CsO₉P₃Zn (space group R3, No. 146)
functional: r2SCAN
theoretical band gap: 5.7 eV

Zn2NiSbO6 (space group P21/m)
functional: HSE06
theoretical band gap: 1.3 eV

PuRb₂Se₄Tl (space group P2/m, No. 10)
functional: HSE06
theoretical band gap: 0.0 eV

NaBeZnAs2 (space group C2/m)
functional: HSE06
theoretical band gap: 0.8 eV

C₇H₁₄N₄O₃ (space group P-1, No. 2)
functional: HSE06
theoretical band gap: 4.3 eV

PRu₂Sn (space group Pmmn, No. 59)
functional: r2SCAN
theoretical band gap: 0.0 eV

PtRh₂Ti (space group P4/mmm, No. 123)
functional: r2SCAN
theoretical band gap: 0.0 eV

As₄CdGa₂Sn (space group I-42m, No. 121)
functional: HSE06
theoretical band gap: 0.6 eV

IrMnRuTa (space group F-43m, No. 216)
functional: r2SCAN
theoretical band gap: 0.0 eV

MoO₂ (space group R3m, No. 160)
functional: HSE06
theoretical band gap: 1.1 eV

MnP2O7 (space group P63/m)
functional: HSE06
theoretical band gap: 3.7 eV

Cr₃O₁₂Y₂ (space group Fddd, No. 70)
functional: HSE06
theoretical band gap: 3.4 eV